DFT results

GGA-PBE predicts that Ge₂InGaTe₅ (space group P3m1) (remark: doubtful: it includes the strain energy of another functional's geometry) has a formation energy of -0.15 eV per atom.